GAM predicts that orthorhombic Ca1 S4 Sr3 (No. 65) has an average volume per atom of 27.1 A^3/atom.
r2SCAN meta-GGA gives triclinic B4 Co5 Ni7 (No. 1) an average volume per atom of 9.1 A^3/atom.
GGA-PBEsol predicts that orthorhombic F7 In1 Sc2 (No. 65) has an average volume per atom of 14.2 A^3/atom.
GGA-PBEsol gives monoclinic Ba2 Bi4 Hg1 Sr2 Zn1 (No. 8) an average volume per atom of 35.0 A^3/atom.